DFT results

Crystal & Case & Method & Remark & Result \\
\hline
Sn(NMe2)4 adsorbed on Si0.5Ge0.5(100)-(2×1), with one Cl on each dimer atom & coverage 0.82 per nm², intact & rev-vdW-DF2//r2SCAN+rVV10 & not checked against measurements; the gap nearly closes, so it's sensitive to the cell and method; one random arrangement of the alloy & E$_{slab}$+ads − E$_{slab}$ − E$_{ads}$,free -0.55 eV \\
Hf(OiPr)4 adsorbed on α-cristobalite SiO2(101) with 2.4 OSiMe3 and 2.4 OH per nm² & coverage 0.61 per nm², intact & HSE06-D3//r2SCAN+rVV10 & not checked against measurements; one of several forms of this termination; counts from the monomer, though the vapour can be largely dimers & E$_{slab}$+ads − E$_{slab}$ − E$_{ads}$,free -0.92 eV \\
SiH2(NEt2)2 adsorbed on amorphous HfO2 with 6.7 OH per nm² & coverage 0.42 per nm², intact & RPBE-D3//r2SCAN+rVV10 & not checked against measurements; one small patch, and a learned potential made the glass & E$_{slab}$+ads − E$_{slab}$ − E$_{ads}$,free -1.33 eV \\
HfCl4 adsorbed on bare AlN(10-10) & coverage 1.08 per nm², intact & HSE06-D3//r2SCAN+rVV10 & not checked against measurements & E$_{slab}$+ads − E$_{slab}$ − E$_{ads}$,free -5.66 eV \\
PhSH adsorbed on hydroxylated monoclinic ZrO2(-111), with 4.5 bridging OH per nm² & coverage 0.75 per nm², intact & r2SCAN+rVV10 & not checked against measurements; at best metastable, as a reacted form is lower in r2SCAN+rVV10 & E$_{slab}$+ads − E$_{slab}$ − E$_{ads}$,free -1.11 eV \\
CH$_{3}$ adsorbed on the Rh(111) surface with 1.9 preadsorbed acetylacetonate ligands per nm² & 1.57 nm² cell, acac: acetylacetonate & rev-vdW-DF2 & this method missed its lab check on clean surfaces & chemisorption or physisorption energy (negative if bound) -2.11 eV \\
CH$_{3}$CH$_{2}$CH$_{3}$/Mo(110) & - & optB88-vdW//rev-vdW-DF2 & the same calculation in rev-vdW-DF2 missed its lab check & chemisorption or physisorption energy (negative if bound) -0.44 eV; E$_{form}$ using CH$_{4}$ gas and H$_{2}$ gas as references 0.90 eV \\
O adsorption on bare α-Al$_{2}$O$_{3}$(0001) & coverage 0.73 per nm² & RPA@PBEsol//r2SCAN+rVV10 & not checked against measurements & E$_{slab}$+ads − E$_{slab}$ − E$_{ads}$,free -1.72 eV \\
SiI$_{2}$ on Si-terminated C54 TiSi$_{2}$(111) with 17.6 preadsorbed Si atoms per nm² & 1.36 nm² cell & optB88-vdW//rev-vdW-DF2 & the same calculation in rev-vdW-DF2 missed its lab check on clean surfaces; the surface itself rearranges; the layer rearranges into a lower form than its reference; the layer has a lower arrangement that the search missed; the search may have missed a lower arrangement of the layer & chemisorption or physisorption energy (negative if bound) -3.33 eV \\
HF adsorbed on bare Ge(100), with buckled dimers (p(2×2)) & coverage 0.78 per nm², intact & ωB97M-V//r2SCAN+rVV10 & the same calculation in r2SCAN+rVV10 missed its lab check & E$_{slab}$+ads − E$_{slab}$ − E$_{ads}$,free -0.33 eV \\
NH$_{3}$ on wurtzite ZnO(0001) fluorinated with 5.6 nm⁻² bridging F & coverage 0.92 per nm², intact & r2SCAN+rVV10 & not checked against measurements; the slab has an unscreened polarization field; a bond of the surface opens & E$_{slab}$+ads − E$_{slab}$ − E$_{ads}$,free -1.39 eV \\
AlCl3 adsorbed on the hydroxylated bixbyite In2O3 (111) surface (3.4 bridging OH nm⁻²) & associative (non-dissociative) adsorption at 0.56 nm⁻² & r2SCAN+rVV10 & not checked against measurements; counts from the monomer, though the vapour can be largely dimers; at best metastable, as a reacted form is lower in r2SCAN+rVV10 & E$_{slab}$+ads − E$_{slab}$ − E$_{ads}$,free -3.27 eV \\
Ru(acac)2(CO)2 adsorbed on Al-terminated RuAl(100) precovered with 1.9 acac per nm² & 1.61 nm² cell, acac: acetylacetonate & rev-vdW-DF2 & this method missed its lab check on clean surfaces & chemisorption or physisorption energy (negative if bound) -3.24 eV; weakening of adsorption relative to the clean surface (positive if weaker) 0.83 eV \\
benzene adsorbed on Ir(111), with a quarter layer of O in fcc hollows (2×2) & coverage 0.98 per nm², intact & r2SCAN+rVV10 & not checked against measurements; a bond of the surface opens & E$_{slab}$+ads − E$_{slab}$ − E$_{ads}$,free -1.77 eV \\
EtOH adsorbed on bare GaN(10-10) & coverage 1.01 per nm², intact & r2SCAN+rVV10 & not checked against measurements; at best metastable, as a reacted form is lower in r2SCAN+rVV10 & E$_{slab}$+ads − E$_{slab}$ − E$_{ads}$,free -1.77 eV \\
HfBr4 adsorbed on bare monoclinic WO3(001) & coverage 0.92 per nm², intact & r2SCAN+rVV10 & not checked against measurements & E$_{slab}$+ads − E$_{slab}$ − E$_{ads}$,free -1.67 eV \\
SiCl$_{2}$* on Si-precovered Ru(0001), 15.7 Si nm⁻² & 1.02 nm² cell & RPBE//rev-vdW-DF2 & the same calculation in rev-vdW-DF2 missed its lab check on clean surfaces; the layer is metastable & chemisorption or physisorption energy (negative if bound) -1.42 eV; weakening of adsorption relative to the clean surface (positive if weaker) 1.07 eV \\
acetylacetone (enol) adsorbed on bare hexagonal La2O3(0001) & coverage 0.83 per nm², intact & HSE06-D3//r2SCAN+rVV10 & at best metastable, as a reacted form is lower in r2SCAN+rVV10 & E$_{slab}$+ads − E$_{slab}$ − E$_{ads}$,free -1.76 eV \\
Ni(acac)2 adsorbed on Ni/Si-terminated NiSi(111) & acac: acetylacetonate & r2SCAN+rVV10//rev-vdW-DF2 & the same calculation in rev-vdW-DF2 missed its lab check; an adsorbed state has a lower form, perhaps behind a barrier & chemisorption or physisorption energy (negative if bound) -2.86 eV; formation energy taking Ni(s), CH$_{4}$(g), H$_{2}$O(g) and H$_{2}$(g) as the reference states 9.55 eV \\
SiH2(NHtBu)2 adsorbed on amorphous InGaZnO4 with 6.9 OH per nm² & coverage 0.43 per nm², intact & RPBE-D3//r2SCAN+rVV10 & not checked against measurements; one small patch, and a learned potential made the glass; the surface is metastable, as it has a lower form; a bond of the surface opens & E$_{slab}$+ads − E$_{slab}$ − E$_{ads}$,free -1.55 eV \\
AlH$_{2}$(CH$_{3}$) on Al/Co-terminated CoAl(110) & - & RPBE//rev-vdW-DF2 & the same calculation in rev-vdW-DF2 missed its lab check & chemisorption or physisorption energy (negative if bound) -3.11 eV; E$_{form}$ (ref. Al(s), CH$_{4}$(g), H$_{2}$(g)) -1.56 eV \\
HCl adsorbed on Si(110)-(1×1)-H with monolayer H termination of the top Si atoms & coverage 0.80 per nm², intact & RPA@PBEsol//r2SCAN+rVV10 & not checked against measurements & E$_{slab}$+ads − E$_{slab}$ − E$_{ads}$,free -0.08 eV \\
Me2AlCl on bare Cu(100) & coverage 0.99 per nm², intact & vdW-DF2 & the same calculation in r2SCAN+rVV10 missed its lab check; counts from the monomer, though the vapour can be largely dimers & E$_{slab}$+ads − E$_{slab}$ − E$_{ads}$,free -0.63 eV \\
butanal adsorbed on bare α-MoO3(010) & coverage 0.77 per nm², intact & RPBE-D3//r2SCAN+rVV10 & - & E$_{slab}$+ads − E$_{slab}$ − E$_{ads}$,free -0.34 eV \\